formula  space group  theory  intrinsic carrier concentration n_i at T = 900 K [per cm³]
monoclinic Ga2P4Sr3  C2/c  r2SCAN with spin–orbit coupling  1.6e+16